DFT results

## RuAl (Pm-3m), randomly placed Ru atoms on Al sites, 11.8 per 100 lattice sites, or 24% of the Al sites, atoms at rest, averaged over directions
LDA + Kubo-Greenwood on PBEsol geometries results
remark: not checked against measurements; run without spin, though such a defect may be magnetic
residual resistivity: 128 μΩ cm
residual resistivity per defect concentration: 11 μΩ cm per % of sites

## TiN (Fm$\bar{3}$m), randomly placed C atoms on N sites, N-site fraction 6%, overall site fraction 2.9/100, no phonons, direction-averaged
LDA + Kubo-Greenwood on PBEsol geometries results
remark: not checked against measurements; the extrapolation to zero broadening is over 20% unsure
residual resistivity: 2.4 μΩ cm
residual resistivity per defect concentration: 0.83 μΩ cm per % of sites

## Pd$_{2}$Si (P$\bar{6}$2m), randomly placed Pd vacancies, Pd-site fraction 18%, overall site fraction 12.2/100, no phonons, direction-averaged
PBEsol + Kubo-Greenwood results
remark: not checked against measurements; part may come from the host's own distortion; a cell changed shape, which a film might not allow
residual resistivity: 58.1 μΩ cm
residual resistivity per defect concentration: 4.8 μΩ cm per % of sites

## Ir (Fm$\bar{3}$m), randomly placed Si atoms on Ir sites, c = 12.0/100 per lattice site, no phonons, direction-averaged
PBEsol + Kubo-Greenwood results
remark: not checked against measurements
residual resistivity: 57.2 μΩ cm
residual resistivity per defect concentration: 4.8 μΩ cm per % of sites

## Al$_{3}$Ti (I4/mmm), randomly placed Al atoms on Ti sites, D0_22 phase, defects on 25% of Ti sites, or 6.2 per 100 total sites, no lattice vibrations, isotropic average
PBEsol + Kubo-Greenwood results
remark: not checked against measurements
residual resistivity: 113 μΩ cm
residual resistivity per defect concentration: 18 μΩ cm per % of sites

## amorphous Zr$_{2}$Si (a-Zr$_{2}$Si), prepared by melt quenching, static atoms
LDA + Kubo-Greenwood on PBEsol geometries results
remark: the same calculation in r2SCAN missed its lab check on glasses; a learned potential made the glass
residual resistivity: 175 μΩ cm

## IrAl (Pm$\bar{3}$m), randomly placed interstitial H atoms, c = 6.1/100 per lattice site, no phonons, direction-averaged
PBEsol + Kubo-Greenwood results
remark: not checked against measurements; over 15% unsure, as the sampled cells differ; the extrapolation to zero broadening is over 20% unsure; spin-orbit coupling, which is left out, would probably raise it; a cell changed shape, which a film might not allow; not fully relaxed
residual resistivity: 33.5 μΩ cm
residual resistivity per defect concentration: 5.5 μΩ cm per % of sites

## Al$_{3}$Nb (I4/mmm), randomly placed Nb vacancies, D0_22 phase, defects on 25% of Nb sites, or 6.2 per 100 total sites, no lattice vibrations, isotropic average
PBEsol + Kubo-Greenwood results
remark: not checked against measurements; the true value may be far higher, owing to localization; may be somewhat high, as the method gives the perfect crystal a resistivity too; the host has few or slow carriers, so it may be off severalfold
residual resistivity: 338 μΩ cm
residual resistivity per defect concentration: 54 μΩ cm per % of sites

## HfN (Fm$\bar{3}$m), randomly placed S atoms on N sites, N-site fraction 6%, overall site fraction 2.9/100, no phonons, direction-averaged
r2SCAN + Kubo-Greenwood on PBEsol geometries results
remark: not checked against measurements
residual resistivity: 9.4 μΩ cm
residual resistivity per defect concentration: 3.3 μΩ cm per % of sites

## amorphous Cu80N20, melt-quenched, atoms at rest
r2SCAN + Kubo-Greenwood on PBEsol geometries results
remark: this method missed its lab check on glasses; some light atoms bonded to each other; partly a metal with trapped N2 molecules; its elements have begun to separate, so it may depend on the cell's size; not fully relaxed; a learned potential made the glass
residual resistivity: 213 μΩ cm

## amorphous Ru$_{80}$B$_{20}$ (a-Ru$_{80}$B$_{20}$), prepared by melt quenching, static atoms
LDA + Kubo-Greenwood on PBEsol geometries results
remark: the same calculation in r2SCAN missed its lab check on glasses; a learned potential made the glass
residual resistivity: 100 μΩ cm

## NiSi (Pnma), randomly placed Ge atoms on Si sites, Si-site fraction 6%, overall site fraction 3.1/100, no phonons, direction-averaged
LDA + Kubo-Greenwood on PBEsol geometries results
remark: not checked against measurements; the extrapolation to zero broadening is over 20% unsure; unreliable and perhaps mostly an artifact, as the method gives even the perfect crystal a sizable resistivity
residual resistivity: 2.2 μΩ cm
residual resistivity per defect concentration: 0.70 μΩ cm per % of sites

## OsSi (Pm$\bar{3}$m), randomly placed Si vacancies, Si-site fraction 12%, overall site fraction 6.1/100, no phonons, direction-averaged
PBEsol + Kubo-Greenwood results
remark: not checked against measurements; spin-orbit coupling, which is left out, would probably raise it
residual resistivity: 26.5 μΩ cm
residual resistivity per defect concentration: 4.3 μΩ cm per % of sites

## MoSi$_{2}$ (I4/mmm), randomly placed interstitial O atoms, c = 5.8/100 per lattice site, no phonons, direction-averaged
PBEsol + Kubo-Greenwood results
remark: not checked against measurements; the extrapolation to zero broadening is over 20% unsure; the cells have too few levels near the Fermi level for a sure extrapolation; the true value may be far higher, owing to localization; the host has few or slow carriers, so it may be off severalfold
residual resistivity: 431 μΩ cm
residual resistivity per defect concentration: 74 μΩ cm per % of sites

## TiSi2 (Fddd), randomly placed interstitial O atoms, 6.2 per 100 lattice sites, atoms at rest, averaged over directions
LDA + Kubo-Greenwood on PBEsol geometries results
remark: not checked against measurements; the interstitials may not be on their most stable site; another site could change it twofold or more
residual resistivity: 137 μΩ cm
residual resistivity per defect concentration: 22 μΩ cm per % of sites

## NiAl (Pm$\bar{3}$m), antisite disorder, direction-averaged, atomic motion neglected, long-range order 0.75, ordered limit 1, random limit 0
r2SCAN + Kubo-Greenwood on PBEsol geometries results
remark: not checked against measurements
residual resistivity: 38.1 μΩ cm

## Ru$_{2}$Si (Pnma), randomly placed Ru vacancies, Ru-site fraction 9%, overall site fraction 6.2/100, no phonons, direction-averaged
r2SCAN + Kubo-Greenwood on PBEsol geometries results
remark: not checked against measurements
residual resistivity: 150 μΩ cm
residual resistivity per defect concentration: 24 μΩ cm per % of sites

## amorphous Mo$_{80}$N$_{20}$ (a-Mo$_{80}$N$_{20}$), prepared by melt quenching, static atoms
PBEsol + Kubo-Greenwood results
remark: the same calculation in r2SCAN missed its lab check on glasses; a learned potential made the glass
residual resistivity: 120 μΩ cm

## CaSi (Cmcm), randomly placed Si vacancies, Si-site fraction 12%, overall site fraction 6.2/100, no phonons, direction-averaged
r2SCAN + Kubo-Greenwood on PBEsol geometries results
remark: not checked against measurements; the host has few or slow carriers, so it may be off severalfold
residual resistivity: 298 μΩ cm
residual resistivity per defect concentration: 48 μΩ cm per % of sites

## Mo (Im$\bar{3}$m), randomly placed interstitial O atoms, c = 12.0/100 per lattice site, no phonons, direction-averaged
PBEsol + Kubo-Greenwood results
remark: not checked against measurements
residual resistivity: 73.7 μΩ cm
residual resistivity per defect concentration: 6.1 μΩ cm per % of sites

## NbSi$_{2}$ (P6$_{2}$22), randomly placed Si vacancies, Si-site fraction 9%, overall site fraction 5.8/100, no phonons, direction-averaged
LDA + Kubo-Greenwood on PBEsol geometries results
remark: not checked against measurements
residual resistivity: 174 μΩ cm
residual resistivity per defect concentration: 30 μΩ cm per % of sites

## Ru$_{2}$Al$_{3}$ (I4/mmm), randomly placed Al vacancies, Al-site fraction 10%, overall site fraction 6.0/100, no phonons, direction-averaged
LDA + Kubo-Greenwood on PBEsol geometries results
remark: not checked against measurements
residual resistivity: 91.2 μΩ cm
residual resistivity per defect concentration: 15 μΩ cm per % of sites

## RhAl (Pm-3m), randomly placed Rh atoms on Al sites, 11.8 per 100 lattice sites, or 24% of the Al sites, atoms at rest, averaged over directions
r2SCAN + Kubo-Greenwood on PBEsol geometries results
remark: not checked against measurements; a cell changed shape, which a film might not allow
residual resistivity: 165 μΩ cm
residual resistivity per defect concentration: 14 μΩ cm per % of sites

## amorphous W$_{72}$Si$_{18}$N$_{10}$ (a-W$_{72}$Si$_{18}$N$_{10}$), prepared by melt quenching, static atoms
LDA + Kubo-Greenwood on PBEsol geometries results
remark: the same calculation in r2SCAN missed its lab check on glasses; a learned potential made the glass
residual resistivity: 154 μΩ cm

## Co (P6$_{3}$/mmc), randomly placed Si atoms on Co sites, concentration of 12.0 per 100 lattice sites, magnetic moments initialized parallel, no lattice vibrations, isotropic average, spin-up and spin-down channels conducting in parallel
r2SCAN + Kubo-Greenwood on PBEsol geometries results
remark: not checked against measurements; spin mixing could raise it; this functional tends to overestimate metals' moments
residual resistivity: 54.6 μΩ cm
residual resistivity per defect concentration: 4.6 μΩ cm per % of sites

## NiSi$_{2}$ (Fm$\bar{3}$m), randomly placed P atoms on Si sites, Si-site fraction 18%, overall site fraction 12.1/100, no phonons, direction-averaged
PBEsol + Kubo-Greenwood results
remark: not checked against measurements
residual resistivity: 45.7 μΩ cm
residual resistivity per defect concentration: 3.8 μΩ cm per % of sites

## Ru (P6$_{3}$/mmc), randomly placed interstitial C atoms, c = 3.1/100 per lattice site, no phonons, direction-averaged
LDA + Kubo-Greenwood on PBEsol geometries results
remark: not checked against measurements
residual resistivity: 9.6 μΩ cm
residual resistivity per defect concentration: 3.1 μΩ cm per % of sites

## Al$_{3}$Ni (Pnma), antisite disorder, direction-averaged, atomic motion neglected, long-range order 0.75, ordered limit 1, random limit 0
r2SCAN + Kubo-Greenwood on PBEsol geometries results
remark: not checked against measurements
residual resistivity: 63.0 μΩ cm

## amorphous Ru$_{65}$C$_{35}$ (a-Ru$_{65}$C$_{35}$), prepared by melt quenching, static atoms
r2SCAN + Kubo-Greenwood on PBEsol geometries results
remark: this method missed its lab check on glasses; some light atoms bonded to each other; not fully relaxed; a learned potential made the glass
residual resistivity: 134 μΩ cm

## TaSi$_{2}$ (P6$_{2}$22), randomly placed interstitial O atoms, c = 3.2/100 per lattice site, no phonons, direction-averaged
PBEsol + Kubo-Greenwood results
remark: not checked against measurements; the interstitials may not be on their most stable site; another site could change it twofold or more
residual resistivity: 119 μΩ cm
residual resistivity per defect concentration: 37 μΩ cm per % of sites

## Al$_{2}$Ti (Cmmm), randomly placed Al atoms on Ti sites, Ti-site fraction 19%, overall site fraction 6.2/100, no phonons, direction-averaged
r2SCAN + Kubo-Greenwood on PBEsol geometries results
remark: not checked against measurements
residual resistivity: 104 μΩ cm
residual resistivity per defect concentration: 17 μΩ cm per % of sites

## IrSi (Pnma), randomly placed Si vacancies, 3.0 per 100 lattice sites, or 6% of the Si sites, atoms at rest, averaged over directions
PBEsol + Kubo-Greenwood results
remark: not checked against measurements; part may come from the host's own distortion; a cell changed shape, which a film might not allow
residual resistivity: 190 μΩ cm
residual resistivity per defect concentration: 63 μΩ cm per % of sites